Calculated properties

PBEsol on rescaled r2SCAN geometries predicts that a free-standing (11-20) nanofilm (thickness 1.49 nm) of IrAl3 (P6_3/mmc, No. 194) (7-layer slab at 300 K, current in the [1-100] direction) (remark: not checked against measurements) has a ballistic conductance per unit width G/W of 6.86 G₀/nm, a specific ballistic conductance Gb/A of 0.356 ×10¹⁵ S/m², a Sharvin conductance per unit area relative to the bulk value of 1.35 and a (σ/τ)/(σ/τ)_bulk at equal constant τ of 1.30. LAK on r2SCAN geometries predicts that an O atom (bonded to 1 In and 3 Zn; 3.31 Å from the defect) at an O vacancy with one H 3.4 Å away (charge -1; as H on metal; the missing O was bonded to 3 In and 1 Zn; the metals nearest to the vacant site are In at 1.7 Å, In at 2.0 Å, In at 2.4 Å, In at 2.5 Å and Zn at 3.7 Å) in amorphous In-Zn-O with In:Zn = 5:1 (remark: such values missed their lab check; a learned potential made the glass; the structure isn't a minimum in HSE06; it may ionize in a larger cell; metals trap two of the electrons, and in HSE06 such forms are almost never as stable as charge +1) has a ¹⁷O quadrupole coupling C_Q (eQV_zz/h) of 2.18 MHz. hybrid DFT (HSE06) gives the complex formed by a vanadium-for-Si substitution and a Cl-for-C substitution in 4H-SiC (on the quasi-cubic site of C and the quasi-cubic site of Si, net spin 1 μB at charge +3 and 2 μB at charge +2) (remark: such values missed their lab check) a free-to-bound emission linewidth at 0 K (electron capture in charge state +3) of 0.39 eV. r2SCAN on HSE06 geometries gives B on N's site next to N on B's site in h-BN (P63/mmc) (at the measured lattice, charge -1, spin 1/2, about C1 symmetry, nucleus: B with 3 N at 1.41 to 1.43 Å, 2.37 Å from the atom with the most spin) (remark: this charge is never the stable one; in a test radical the isotropic part was over 25% off the all-electron value) an isotropic component of the boron-11 hyperfine interaction of 4.98 MHz and an axial part b of the boron-11 hyperfine tensor (where A∥ = a + 2b) of 1.93 MHz.